beta-cobalt, -2% uniaxial strain along [001]
functional: PBEsol+DMFT
calculated band gap: 0.00 eV
experiment: unstrained Co (A1, Fm-3m): band gap 0 eV (metallic, no gap)